Computed values

Crystal & Space group & System & Method & Result \\
\hline
chloranil (C6Cl4O2) & - & at p = 3 GPa & rVV10 & hole effective mass mh* harmonically averaged over directions 1.599 m₀ \\
MnCo4Ga3 & Pmmm & - & PET-OMat-S (machine-learned potential) & average volume per atom 11.9 Å^3/atom \\